Crystal  Symmetry  Theory  Calculated density [g cm⁻³]  Signed distance to the hull of all other phases (positive above) [meV per atom]  Cohesive energy [eV/atom]  Fermi-level density of states [per eV per atom]
KOsO3  Pm-3m  PBE  7.67  58  4.96  0.58